DFT results

formula  space group  system  method  remark  E_vac − EF [eV]
HfTaSi  Ima2  (010) face, 12.6 Å slab  DFT (PBE)  -  3.48
CaSi  -  (001) film, about 10 Å thick, with Y for the outermost Ca  DFT (PBE)  doubtful  2.90